DFT results

Q: What does HSE06 ΔSCF on r2SCAN+rVV10 geometries give for an O atom (bonded to Mo; accepting an H bond from O) of intact adsorbed MoOCl4 on hydroxylated m-ZrO2(-111) slab with 4.5 bridge-bonded OH per nm² of surface (surface concentration Γ = 0.75 nm⁻²) (remark: its lab check passed, but had no case like this; a bond of the surface opens)?
A: The O 1s core ionization energy (relative to the vacuum level of the surface with no adsorbate, calibrated using one experimental peak) is 536.39 eV and the O 1s BE shift from the substrate signal is 1.75 eV.

Task: estimate the HSE06 ΔSCF on r2SCAN+rVV10 geometries result for a surface O atom (bonded to 2 Hf, and to C of the adsorbate; 0.2 Å above the adsorbate-free surface's top heavy atom; one of 2 alike) beside intact adsorbed CoCp(CO)2 on bare monoclinic HfO2(001) (coverage 0.95 per nm²) (remark: its lab check passed, but had no case like this; the surface is metastable, as it has a lower form; a bond of the surface opens; less sure, as electrons probably drifted into a level that the hole pulls down).
Answer: O 1s core ionization energy (relative to the vacuum level of the surface with no adsorbate, calibrated using one experimental peak) 537.32 eV and O 1s BE shift from the substrate signal 1.27 eV

Task: estimate the r2SCAN ΔSCF on r2SCAN+rVV10 geometries result for an O atom (bonded to C and Al; accepting 2 H bonds from O) of intact adsorbed AlMe2(OiPr) on 4H-SiC(0001), with one OH on each top Si atom (coverage 1.02 per nm²) (remark: its lab check passed, but had no case like this; an idealized termination).
Answer: O 1s core ionization energy (relative to the vacuum level of the surface with no adsorbate, calibrated using one experimental peak) 536.15 eV

Q: What does HSE06 ΔSCF on r2SCAN+rVV10 geometries give for a surface O atom (bonded to 2 H and Al; donating an H bond to Br, donating an H bond to O; 0.1 Å above the adsorbate-free surface's top heavy atom) beside reacted HBr (split into Br (with no bond to the surface) and H (on O)) on (10-10)-oriented AlN whose outermost Al atoms each carry one OH and whose outermost N atoms each carry one H (surface concentration Γ = 1.08 nm⁻²) (remark: its lab check passed, but had no case like this; the surface is metastable, as it has a lower form; other products may be lower)?
A: The O 1s core ionization energy (relative to the vacuum level of the surface with no adsorbate, calibrated using one experimental peak) is 538.43 eV.

Task: estimate the PBEsol ΔSCF on r2SCAN+rVV10 geometries result for an O atom (in HO4Ru; bonded to Ru, and to Si of the surface; O-Ru 2.05 Å, O-surface Si 1.61 Å; one of 2 alike) of reacted RuO4 (split into HO3Ru (with H from the slab, on Si) and O (on Si)) on hydrogen-terminated silicon (110) with one hydrogen atom on each outermost silicon atom (surface concentration Γ = 0.80 nm⁻²) (remark: its lab check passed, but had no case like this; other products may be lower).
Answer: O 1s core ionization energy (relative to the vacuum level of the surface with no adsorbate, calibrated using one experimental peak) 534.19 eV

Q: What does PBEsol ΔSCF on r2SCAN+rVV10 geometries give for an O atom (in CHO2; bonded to C, and to 2 Y of the surface) of reacted HCOOH (split into CHO2 (on Y) and H (on O)) on clean (111) facet of bixbyite-structured Y2O3 (surface concentration Γ = 0.52 nm⁻²) (remark: its lab check passed, but had no case like this; other products may be lower)?
A: The O 1s core ionization energy (relative to the vacuum level of the surface with no adsorbate, calibrated using one experimental peak) is 537.08 eV and the O 1s BE shift from the substrate signal is 3.03 eV.

Q: What does r2SCAN ΔSCF on r2SCAN+rVV10 geometries give for an O atom (bonded to C, and to Ta of the surface; O-C 1.20 Å, O-surface Ta 2.28 Å; one of 2 alike) of intact adsorbed W(CO)6 on distorted, bare (100) slab of cubic TaN (surface concentration Γ = 0.65 nm⁻²) (remark: its lab check passed, but had no case like this; the thin slab distorts; the surface is metastable, as it has a lower form; a lower magnetic state wasn't used; the slab is probably too thin, so it may be 0.4 eV off)?
A: The O 1s binding energy (referenced to the Fermi level, calibrated to one measured line) is 532.81 eV.

Task: estimate the PBEsol ΔSCF on r2SCAN+rVV10 geometries result for an O atom (in a molecule with no bond to the surface; bonded to H and C; donating an H bond to O) of intact adsorbed acetic acid on α-SiO2(0001) (quartz) with 9.7 geminal Si–OH groups per nm² (surface concentration Γ = 0.70 nm⁻²) (remark: its lab check passed, but had no case like this).
Answer: O 1s core ionization energy (relative to the vacuum level of the surface with no adsorbate, calibrated using one experimental peak) 539.81 eV and O 1s BE shift from the substrate signal 1.83 eV

Task: estimate the r2SCAN ΔSCF result for an O atom (bonded to 1 Al at 1.89 Å, 3 Zr at 2.19 to 2.38 Å and 1 Ti at 2.23 Å; bonded to the added Al; 2.2 Å into the monoclinic ZrO2(010) from the electrode's outer plane) at Al on N's site (2.4 Å into the monoclinic ZrO2(010) from the electrode's outer plane) in a stack of m-phase ZrO2(010) film between TiN(001) contacts (remark: atoms' shifts narrowly missed their lab check; one small model of the interface; the stack has a lower, rebuilt form; includes a wider rearrangement of the stack; atoms move off their sites; the stack's own moments are left out; the oxide's binding energies are probably too high).
Answer: O 1s BE (vs. EF, calibrated to one measured line) 531.82 eV

Task: estimate the PBEsol ΔSCF on r2SCAN+rVV10 geometries result for a surface O atom (bonded to Ga, and to Si of the adsorbate; level with the adsorbate-free surface's top heavy atom) beside the adsorbed product of the step O-H* + SiH3(NiPr2) → O-SiH3* + HNiPr2 on GaN(0001) with 75% OH and 25% H2O on the top-layer Ga sites (surface concentration Γ = 0.95 nm⁻²) (remark: its lab check passed, but had no case like this; the slab has an unscreened polarization field; the surface is metastable, as it has a lower form; the slab's own field lowers the top's lines by roughly 0.2 eV against the substrate's; the product may have lower forms).
Answer: O 1s core ionization energy (relative to the vacuum level of the surface with no adsorbate, calibrated using one experimental peak) 535.63 eV

Q: What does HSE06 ΔSCF on r2SCAN+rVV10 geometries give for an O atom (in C5H2F6O2; bonded to C, and to Ge of the surface; accepting an H bond from O) of reacted hexafluoroacetylacetone (enol) (turned into C5H3F6O3 (with OH from the slab, on Ge)) on Ge(100)-(2×1) with every dimer capped by one OH and one H, the OH groups aligned on one side of the row (surface concentration Γ = 0.78 nm⁻²) (remark: its lab check passed, but had no case like this; other products may be lower)?
A: The O 1s core ionization energy (relative to the vacuum level of the surface with no adsorbate, calibrated using one experimental peak) is 536.35 eV.

Q: What does HSE06 ΔSCF on r2SCAN+rVV10 geometries give for a surface O atom (bonded to H and 2 Al; donating an H bond to O; level with the adsorbate-free surface's top heavy atom) beside reacted acetic acid (split into C2H3O2 (on Al) and H (on O)) on bare amorphous Al2O3 (coverage 0.90 per nm²) (remark: one small patch, and a learned potential made the glass; other products may be lower)?
A: The O 1s core ionization energy (relative to the vacuum level of the surface with no adsorbate, calibrated using one experimental peak) is 537.82 eV and the O 1s BE shift from the substrate signal is 0.99 eV.